{"compound": "SiBrI2* → SiBrI* + I* elementary reaction on Si-terminated ZrSi2 ((021) facet, axes c < a < b)", "method": "harmonic transition-state theory on optB88-vdW//rev-vdW-DF2", "remark": "the same calculation in rev-vdW-DF2 missed its lab check on barriers; no saddle, as the path falls straight to the products", "log10 of the forward rate constant in s⁻¹ (200 °C)": 12.5, "log10 of the forward rate constant in s⁻¹ (300 °C)": 12.5, "log10 of the forward rate constant in s⁻¹ (400 °C)": 12.5, "log10 of the backward rate constant in s⁻¹ (300 °C, per site at unit coverages)": 4.8}
{"compound": "reaction MoO2Br2* + SiCl3* → MoO2Br* + SiBrCl3* on Mo/Si-terminated tetragonal MoSi2(110)", "method": "harmonic transition-state theory on rev-vdW-DF2", "remark": "this method missed its lab check on barriers", "log10 of the forward rate constant in s⁻¹ (200 °C, per site at unit coverages)": 5.1, "log10 of the forward rate constant in s⁻¹ (300 °C, per site at unit coverages)": 6.5, "log10 of the forward rate constant in s⁻¹ (400 °C, per site at unit coverages)": 7.5, "log10 of the backward rate constant in s⁻¹ (300 °C, per site at unit coverages)": 10.0}
{"compound": "reaction Ti(N(CH3)2)2Cl2* + H* → Ti(N(CH3)2)Cl2* + HN(CH3)2* on Si/Ti-terminated Ti5Si3(0001)", "method": "harmonic transition-state theory on optB88-vdW//rev-vdW-DF2", "remark": "the same calculation in rev-vdW-DF2 missed its lab check on barriers; the program warned about an electronic state; the barrier may be far too high, as the path may not begin at the reactant's lowest pose", "log10 of the forward rate constant in s⁻¹ (200 °C, per site at unit coverages)": -8.2, "log10 of the forward rate constant in s⁻¹ (300 °C, per site at unit coverages)": -4.3, "log10 of the forward rate constant in s⁻¹ (400 °C, per site at unit coverages)": -1.6, "log10 of the backward rate constant in s⁻¹ (300 °C, per site at unit coverages)": 1.6}
{"compound": "(CH3)3CNH2* dissociation to CH3C(CH2)(CH3)NH2* + H* on Cl/Ru(0001) with 5.9 Cl atoms/nm²", "system": "slab area 1.02 × 10⁻¹⁴ cm² per cell", "method": "harmonic transition-state theory on rev-vdW-DF2", "remark": "this method missed its lab check on clean surfaces' barriers; may be too fast, as any rise to the separated fragments isn't counted", "log10 of the forward rate constant in s⁻¹ (200 °C)": 4.1, "log10 of the forward rate constant in s⁻¹ (300 °C)": 5.5, "log10 of the forward rate constant in s⁻¹ (400 °C)": 6.5}
{"compound": "the reaction CHCHCCO* → CHCHC* + CO* on Rh(100)", "method": "harmonic transition-state theory on RPBE//rev-vdW-DF2", "log10 of the forward rate constant in s⁻¹ (200 °C)": 7.8, "log10 of the forward rate constant in s⁻¹ (300 °C)": 8.7, "log10 of the forward rate constant in s⁻¹ (400 °C)": 9.4, "log10 of the backward rate constant in s⁻¹ (300 °C, per site at unit coverages)": 2.4}
{"compound": "reaction MoCp(CO)(NO)* → MoCp(CO)* + NO* on Mo(321)", "method": "harmonic transition-state theory on optB88-vdW//rev-vdW-DF2", "remark": "the same calculation in rev-vdW-DF2 missed its lab check on barriers", "log10 of the forward rate constant in s⁻¹ (200 °C)": 8.2, "log10 of the forward rate constant in s⁻¹ (300 °C)": 9.0, "log10 of the forward rate constant in s⁻¹ (400 °C)": 9.6, "log10 of the backward rate constant in s⁻¹ (300 °C, per site at unit coverages)": 6.1}
{"compound": "reaction TiF4* + H* → TiF3* + HF* on Al-terminated γ-TiAl(110) precovered with 8.8 H per nm²", "system": "slab area 1.37 × 10⁻¹⁴ cm² per cell", "method": "harmonic transition-state theory on optB88-vdW//rev-vdW-DF2", "remark": "the same calculation in rev-vdW-DF2 missed its lab check on clean surfaces' barriers; a lower path, on which other bonds change too, may exist; only an estimate, as no saddle converged; may be too fast, as any rise to the separated fragments isn't counted", "log10 of the forward rate constant in s⁻¹ (200 °C, per site at unit coverages)": -12.0, "log10 of the forward rate constant in s⁻¹ (300 °C, per site at unit coverages)": -7.5, "log10 of the forward rate constant in s⁻¹ (400 °C, per site at unit coverages)": -4.4}
{"compound": "reaction Al(CH3CH(CH2)CH3)2(dmap)* → Al(CH3CH(CH2)CH3)2* + dmap* on Al/Cu-terminated θ-CuAl2(101)", "system": "dmap: 1-dimethylamino-2-propoxide", "method": "harmonic transition-state theory on optB88-vdW//rev-vdW-DF2", "remark": "the same calculation in rev-vdW-DF2 missed its lab check on barriers; the surface itself rearranges; DFT didn't follow the whole path", "log10 of the forward rate constant in s⁻¹ (200 °C)": 1.9, "log10 of the forward rate constant in s⁻¹ (300 °C)": 4.0, "log10 of the forward rate constant in s⁻¹ (400 °C)": 5.4, "log10 of the backward rate constant in s⁻¹ (300 °C, per site at unit coverages)": 3.6, "log10 of the reaction probability per collision from the gas (300 °C)": 0.0}
{"compound": "reaction Ir(EtCp)(CO)2* → Ir(cyclo[C(CHCH3)CHCHCHCH])(CO)2* + H* on Ir(111) precovered with 1.9 (EtCp) per nm²", "system": "slab area 1.61 × 10⁻¹⁴ cm² per cell", "method": "harmonic transition-state theory on rev-vdW-DF2", "remark": "this method missed its lab check on clean surfaces' barriers; an adsorbate's ring lies on the surface, and has nearly left its metal; may be too fast, as any rise to the separated fragments isn't counted", "log10 of the forward rate constant in s⁻¹ (200 °C)": 9.6, "log10 of the forward rate constant in s⁻¹ (300 °C)": 10.3, "log10 of the forward rate constant in s⁻¹ (400 °C)": 10.7}
{"compound": "reaction Ni(CH2CHCH2)(Cp)* → Ni(CH2CHCH)(Cp)* + H* on Al-terminated NiAl(100)", "method": "harmonic transition-state theory on RPBE//rev-vdW-DF2", "remark": "the barrier may be too low, as DFT didn't follow the whole path", "log10 of the forward rate constant in s⁻¹ (200 °C)": 6.1, "log10 of the forward rate constant in s⁻¹ (300 °C)": 7.2, "log10 of the forward rate constant in s⁻¹ (400 °C)": 8.0, "log10 of the backward rate constant in s⁻¹ (300 °C, per site at unit coverages)": 4.1, "log10 of the reaction probability per collision from the gas (300 °C)": 0.0}
{"compound": "elementary step HCl* → Cl* + H* on the (110) surface of RhAl terminated by both Al and Rh, pre-covered with 7.9 P per nm²", "system": "slab area 1.01 × 10⁻¹⁴ cm² per cell", "method": "harmonic transition-state theory on optB88-vdW//rev-vdW-DF2", "remark": "the same calculation in rev-vdW-DF2 missed its lab check on clean surfaces' barriers; the layer has a lower arrangement that the search missed; the surface itself rearranges; the search may have missed a lower arrangement of the layer", "log10 of the forward rate constant in s⁻¹ (200 °C)": 12.0, "log10 of the forward rate constant in s⁻¹ (300 °C)": 11.9, "log10 of the forward rate constant in s⁻¹ (400 °C)": 11.9, "log10 of the reaction probability per collision from the gas (300 °C)": 0.0}
{"compound": "decomposition of surface-bound Si3H8 to surface-bound SiH3SiHSiH3 and H on Si-terminated CoSi2(111) bearing a Cp precoverage of 4.0 per nm²", "system": "slab area 1.49 × 10⁻¹⁴ cm² per cell", "method": "harmonic transition-state theory on RPBE//rev-vdW-DF2", "remark": "the layer has a lower arrangement that the search missed; the barrier may be too high, as the path starts above the reactants' lowest state; the reactant is unbound in this method, so this means little", "log10 of the forward rate constant in s⁻¹ (200 °C)": -10.2, "log10 of the forward rate constant in s⁻¹ (300 °C)": -6.5, "log10 of the forward rate constant in s⁻¹ (400 °C)": -3.8}